Computed values

With HSE06-D3(BJ)//r²SCAN+rVV10, we obtain for the reaction [C2H2N3]* + HfCp(NMe2)3 → NMe2* + [C2H2N3]Hf(C5H5)(NMe2)2* (HfCp(NMe2)3 = (cyclopentadienyl)tris(dimethylamido)hafnium) at a full inhibitor layer of 1,2,4-triazole (bound by triazole + OH* → C2H2N3* + H2O; 4.2 per nm²), less one molecule per cell, on a-HfO$_{2}$ with a surface OH coverage of 6.7 per nm² (1.19 nm² supercell) (remark: not checked against measurements; one patch of a glass that a learned potential made) a ΔE$_{rxn}$ (separated reactants → adsorbed products) of -0.82 eV.